## ordered Sn0.5Ge0.25Si0.25 (P-4m2, No. 115)
MACE-MPA-0 (machine-learned potential) results
lowest optical phonon at the zone centre (negative if imaginary): 66.59 cm⁻¹

## CN4Sn2 (Aea2, No. 41), +1.2% axial strain in the [001] direction
DFT (PBEsol) results
lowest optical phonon at the zone centre (negative if imaginary): 35.73 cm⁻¹
mean electronic relative permittivity: 4.484
long-wavelength refractive index (mean over directions): 2.118

## AlF6Y (Fm-3m, No. 225)
r²SCAN+D3(BJ) results
lowest optical phonon at the zone centre (negative if imaginary): -35.90 cm⁻¹
mean electronic relative permittivity: 1.889
long-wavelength refractive index (mean over directions): 1.374
birefringence (extraordinary less ordinary index): 0.000

## DySc4 (I4/mmm, No. 139)
MACE-MPA-0 (machine-learned potential) results
lowest optical phonon at the zone centre (negative if imaginary): 79.28 cm⁻¹

## YClBr2 (C2/m)
r²SCAN+D3(BJ) results
lowest optical phonon at the zone centre (negative if imaginary): 42.28 cm⁻¹

## Ta2CN (P3m1)
r2SCAN meta-GGA results
lowest optical phonon at the zone centre (negative if imaginary): 91.28 cm⁻¹

## BiFeTe (P21/c, No. 14)
HSE06 hybrid DFT results
remark: doubtful: the cells may differ in a second way, such as a distortion that only some of them made, so their differences needn't come from the stated change
lowest optical phonon at the zone centre (negative if imaginary): 69.99 cm⁻¹

## Cl3Si (R-3, No. 148), under an applied pressure of 6 GPa
rVV10 results
lowest optical phonon at the zone centre (negative if imaginary): 61.80 cm⁻¹